Simulation summary

Formula  Space group  Case  Theory  Remark  net magnetic moment μ [μB/atom]
GdI3O9  P21/c  -  PBEsol+SOC  -  0.54
Cu2CoHfSe4  I-42m  -  DFT (r2SCAN)  -  0.38
ordered Mn3Si1.5Ge0.5  R3m  at 6 GPa  DFT (r2SCAN)  -  1.01
IrNa2F6  P-31m  at 7.5 GPa  vdW-DF-cx  -  0.11
Ga2AuAgSm  P4/nmm  -  PBEsol+SOC  -  1.17
Zr2OsCo  R-3m  -1.5% biaxial strain in the (110) plane  HISS  not the ground state  0.00
CoTi  Pm-3m  -1.2% uniaxial strain along [111]  WC  doubtful  0.35
Co4Ir3  Imm2  -  DFT (r2SCAN)  not the ground state  1.18